- InGaZnO₄ (amorphous, low density, 4.75 g/cm³), H atom (of a hydroxyl; nearest O at 0.975 and 2.32 Å; its O has Zn at 2.08 Å (which has 4 O), In at 2.20 Å (5 O), In at 2.21 Å (6 O)) at interstitial H (charge -1; as a hydroxyl; nearest metals In at 2.5 Å, Zn at 2.5 Å, In at 2.8 Å, Ga at 2.9 Å and In at 3.0 Å): r2SCAN meta-GGA (remark: such values missed their lab check, which had only other elements; a learned potential made the glass; metals trap two of the electrons, and in HSE06 such forms are almost never as stable as charge +1) quadrupolar coupling C_Q(²H) 0.270 MHz, η (EFG) 0.04